Computed values

Within HISS, Ba4Ga8PSe15 (P2) (remark: doubtful) is found to have a calculated largest eigenvalue gap in the neighborhood of the Fermi level of 1.413 eV.